Simulation summary

Crystal & Space group & System & Theory & Defect formation energy [eV] \\
\hline
triclinic WNb$_6$C$_2$N$_5$ & P1 & Vac$_{\mathrm{N}}^{0}$ (site 3 of 5), 28-atom supercell, elemental reference states & DFT (r2SCAN) & 4.15 \\